Compound; Space group; Case; Theory; Remark; Result
Co6PtNi; #187; -; r2SCAN; -; "density of states within about 0.2 eV of the Fermi energy 0.557 states/eV per atom; DOS spin polarization near E_F -51.94 %; largest single-site spin moment (m_max) 1.924 Bohr magnetons"
NaInPCl; #187; -; PBE; -; "density of states within about 0.2 eV of the Fermi energy 1.232 states/eV per atom; mean magnitude of the group velocity on the Fermi surface 1.921 10⁵ m/s"
Ni6AlBi; #25; -; LDA; doubtful; density of states within about 0.2 eV of the Fermi energy 0.676 states/eV per atom
Fe3Co2Pd5; #12; -; WC; -; "density of states within about 0.2 eV of the Fermi energy 0.909 states/eV per atom; DOS spin polarization near E_F -67.62 %; largest single-site spin moment (m_max) 3.036 Bohr magnetons"
InCu3O2; R-3m; -; PBEsol; -; density of states within about 0.2 eV of the Fermi energy 0.083 states/eV per atom
Sr2TiRuO6; #87; -; PBEsol; -; "density of states within about 0.2 eV of the Fermi energy 0.602 states/eV per atom; largest single-site spin moment (m_max) 0.001 Bohr magnetons; DOS spin polarization near E_F -63.88 %"
TaNiAl2; I4/mmm; -; rev-vdW-DF2; -; "density of states within about 0.2 eV of the Fermi energy 0.862 states/eV per atom; mean magnitude of the group velocity on the Fermi surface 2.599 10⁵ m/s"
Na2ReMoO6; R-3; +1.2% shear strain between [1-100] and [0001]; r²SCAN+rVV10; -; density of states within about 0.2 eV of the Fermi energy 0.273 states/eV per atom
Hf2TiC3; #164; -; MS2; -; density of states within about 0.2 eV of the Fermi energy 0.132 states/eV per atom
1T-PtSe2; P-3m1; +2.4% biaxial strain in the (0001) plane; LDA; -; "density of states within about 0.2 eV of the Fermi energy 0.254 states/eV per atom; strain energy E_s 14.23 meV atom⁻¹; mean in-plane stress (negative in compression) 4.876 GPa"
FeNiB2; #26; +2.25% (001) biaxial strain; r2SCAN; doubtful; density of states within about 0.2 eV of the Fermi energy 0.124 states/eV per atom
Sn7Si; Cm; -; r2SCAN; doubtful; density of states within about 0.2 eV of the Fermi energy 0.042 states/eV per atom